DFT results

Sn2YMg in P4/mmm; HSE06; average volume per atom 24.6 A^3/atom